crystal & symmetry & case & functional & result & observed \\
\hline
Ga4As3P & P-43m & - & CHGNet 0.3.0 (machine-learned potential) & volume 22.9 Å³/atom & - \\
Cs$_{2}$SnPbI$_{6}$ & P4/m & - & GGA-PBE & energy of formation -1.12 eV/atom & - \\
GeSc₄SnTe₈ & C222, no. 21 & +3% biaxial strain in the (001) plane & GGA-PBE & computed smallest direct gap 0.211 eV & - \\
In3PAsBi & Pm & - & SevenNet-0 (machine-learned potential) & volume 31.8 Å³/atom & - \\
β-titanium & - & - & r²SCAN & density of states within about 0.2 eV of the Fermi level 2.218 states/eV per atom; mean Fermi velocity 2.951 10⁵ m/s & - \\
Ba$_{2}$ScTaO$_{6}$ & P4/mmm & - & PW91 & mean electron mass 0.43 m_e & - \\
MoTiV$_{2}$O$_{8}$ & Cm & - & GGA-PBEsol & energy of formation -2.44 eV/atom & - \\
CdTeMoO6 & P-421m & - & PBE+D3(BJ) & computed band gap 3.06 eV & band gap = 3.59 eV (tetragonal) \\